DFT results

amorphous indium zinc oxide with an atomic In:Zn ratio of 1:5, Zn atom (neighbours O at 1.95, 1.96 and 1.99 Å; nearest metal Zn at 2.86 Å; 1.96 Å from the defect) at an O vacancy with one H 2.1 Å away (charge 0; as H on metal; the missing O was bonded to 4 Zn; the metals nearest to the vacant site are Zn at 1.9 Å, Zn at 2.0 Å, Zn at 2.1 Å, Zn at 2.4 Å and Zn at 2.7 Å)
functional: LAK on r2SCAN geometries
remark: a learned potential made the glass; it may ionize in a larger cell; this form is never the stable one in HSE06
local s spin magnetization inside the PAW sphere: 0.036 electrons
α minus β p-electron population in the atom's PAW sphere: 0.035 electrons
d contribution to the atomic spin moment inside the PAW sphere: 0.006 electrons

the reaction Ir(CH2CHCHCH2)(Cp)* + O* → Ir(CH2CHCCH2)(Cp)* + OH* on Ir(111) precovered with 7.4 O per nm², 1.61 nm² cell
functional: rev-vdW-DF2
remark: the barrier may be too high, as the path starts above the reactants' lowest state; a lower path, on which other bonds change too, may exist
C-H bond length in the transition state (breaking bond): 1.38 Å
hydrogen-oxygen distance in the activated complex (bond being formed): 1.45 Å
magnitude of the TS imaginary frequency with the slab atoms held fixed: 911 1/cm
net QTAIM charge on the adsorbate in the transition state: -0.38 e
ZPVE correction to the forward barrier height: -0.19 eV